At the r2SCAN level, the (110) surface of enargite-type Cu₃PSe₄ (CuSe-terminated, with CuSe and Cu beneath, from the bulk band edges) shows an ionization potential of 4.65 eV.

According to r²SCAN+rVV10 with HSE06 band edges, S on Cl's site in AcCl3 (P63/m) has a (+3/+1) defect level above the top of the valence band of 0.95 eV, a (+3/+1) defect level below the bottom of the conduction band of 5.42 eV, a (+1/0) defect level above the top of the valence band of 1.73 eV, a (+1/0) defect level below the bottom of the conduction band of 4.64 eV, a (0/−1) defect level above the top of the valence band of 2.55 eV and a (0/−1) defect level below the bottom of the conduction band of 3.82 eV.

At the r2SCAN level, CuWO₃F₂ (No. 11) shows an atomic volume of 12.7 Å³ per atom.

According to r2SCAN, the (101) surface of TaNi₃Pt₄ (No. 139) (terminated by half a layer of Ni, with Pt, Ni, Pt and Ta beneath) has a shift of the outer Ni atoms toward the vacuum, relative to the slab midplane of -0.24 angstrom.